We ran DD-RSH-CAM on a carbon-on-nitrogen substitution in ordered Ga$_{0.125}$Al$_{0.875}$N (No. 8) (ordered alloy, 2a site coordinated by 3 Al and 1 Ga at an average distance of 1.91 Å) and found that its distance from the C atom to its nearest neighbour, N (charge +3) is 1.17 Å and its displacement of the C atom from the lattice site (charge +3) is 2.30 Å.